Calculated properties

Mg$_{2}$ZnO$_{3}$(100) surface [P2$_{1}$/m], 10.2 Å slab by r2SCAN (remark: doubtful: it includes the strain energy of another functional's geometry) -> surface energy 3.01 J/m²
alpha-GeTe(11$\bar{2}$0) surface [R3m], 6.2 Å slab by PBEsol -> surface energy 0.45 J/m²